Calculated properties

| formula | space group | system | method | remark | result |
|---|---|---|---|---|---|
| LaO (lanthanum oxide) | I-43m, no. 217 | - | HSE06 | doubtful: it includes the strain energy of another functional's geometry | E_f -2.88 eV/atom |
| BaSnF6 (barium tin fluoride) | Fm-3m, no. 225 | neutral V(Ba) center, 32-atom supercell | AM05 | - | total magnetization of the cell 2 Bohr magnetons; maximum local spin moment 0.242 Bohr magnetons |
| Ba-Mg-Ag-In compound BaMg2AgIn | I4mm, no. 107 | - | MS-PBEl | doubtful: it includes the strain energy of another functional's geometry | E_f -0.29 eV/atom |
| Dy-Ag-Cu-Au compound DyAgCu3Au | Cm, no. 8 | - | r²SCAN | - | magnetic moment per atom 0.81 μB/atom |
| Na2PdO3 (sodium palladium oxide) | C2/m, no. 12 | neutral Li(i) center, 36-atom supercell, elemental reference states | GGA-PBEsol | doubtful: the cell isn't fully relaxed | defect formation energy -0.17 eV |
| ZrWN (zirconium tungsten nitride) | P4/nmm, no. 129 | P(N) center, 1 of 8 replaced | HSE06 | - | substitution energy E_sub 1.65 eV |
| In4Ga2PAs5 | Pm, no. 6 | - | r²SCAN | - | unit-cell parameter a 7.271 angstrom; unit cell dimension b 4.187 angstrom; c-axis length 10.27 angstrom; β (conventional cell) 90.19 degrees |
| Ti-Nb-In compound Ti2Nb2In | C2/m, no. 12 | (010) surface plane, 11.1 Å thin film | HSE06 | - | calculated E_g 0.00 eV |